r²SCAN predicts that Sn2Sc8BaTe8 (Cmcm, #63) has a bulk modulus of 54 GPa.